First-principles data

Within r²SCAN, Al on Hf's site next to F on O's site in HfZrO4 (Pc) (polar orthorhombic phase, Hf and Zr in alternate (001) planes, charge 0, on the O site with 2 Hf at 2.04 to 2.13 Å and 1 Zr at 2.17 Å) (remark: such values missed their lab check, which had only other elements) is found to have a Zr 3d binding energy shift relative to defect-free bulk in the initial-state approximation (single atom 3.2 Å from the defect centre) of 0.16 eV and a Zr 3d binding energy shift relative to defect-free bulk in the initial-state approximation (single atom 3.7 Å from the defect centre) of -0.24 eV. Within r²SCAN, a silicon–nitrogen defect pair (SiZr–NO) in m-zirconium dioxide (O site (4 × Zr, 2.15–2.27 Å), q = -1) (remark: such values missed their lab check, which had only other elements) is found to have a Zr 3d binding energy shift relative to defect-free bulk in the initial-state approximation (single atom 4.3 Å from the defect centre) of -0.35 eV.